Calculated properties

r²SCAN+rVV10 gives a surface Zr atom (bonded to 6 O; 1.3 Å below the adsorbate-free surface's top heavy atom) beside intact adsorbed GaMe3 on hydroxylated monoclinic ZrO2(-111), with 4.5 bridging OH per nm² (coverage 0.75 per nm²) (remark: a bond of the surface opens) a minimum bond distance r$_{min}$(Zr–O) of 1.99 Å and a largest bond length d(Zr–O) of 2.22 Å.